diamond cubic Si (space group Fd-3m), C on Si's site next to interstitial H, charge 0, C3v symmetry, atom: the defect's H, with 1 C as neighbours
functional: r²SCAN
Einstein frequency along the stiffest axis (all other atoms fixed): 2450 cm-1
ν̃_E (intermediate-stiffness axis, all other atoms fixed): 912 cm-1
Einstein wavenumber along the softest principal axis (all other atoms fixed): 910 cm-1

low quartz (SiO2), oxygen interstitial (O_i), charge -1, C1 symmetry, atom: the defect's O, with 2 Si and 1 O as neighbours
functional: PBEsol at r2SCAN's lattice
Einstein frequency along the stiffest axis (all other atoms fixed): 644 cm-1

4H-SiC, phosphorus–nitrogen defect pair (P_C–N_i), 4H polytype, charge 0, C1 symmetry, atom: the defect's N, with 1 C and 3 Si as neighbours
functional: r²SCAN
Einstein frequency along the stiffest axis (all other atoms fixed): 1105 cm-1
ν̃_E (intermediate-stiffness axis, all other atoms fixed): 669 cm-1
Einstein wavenumber along the softest principal axis (all other atoms fixed): 304 cm-1

monoclinic HfO2 (space group P21/c), oxygen interstitial (O_i), charge -2, C1 symmetry, atom: the defect's O, with 3 Hf and 4 O as neighbours
functional: HSE06 at r2SCAN's lattice
Einstein frequency along the stiffest axis (all other atoms fixed): 625 cm-1

beta-Si3N4 (space group P63/m), C on N's site next to interstitial O, charge 0, Cs symmetry, atom: the defect's C, with 1 O and 3 Si as neighbours
functional: r²SCAN
Einstein frequency along the stiffest axis (all other atoms fixed): 880 cm-1
ν̃_E (intermediate-stiffness axis, all other atoms fixed): 788 cm-1
Einstein wavenumber along the softest principal axis (all other atoms fixed): 692 cm-1